Computed values

C7H4F2Se (P21/m) was studied in r2SCAN+D3(BJ), where its formation energy from the elements equals -0.19 eV atom⁻¹.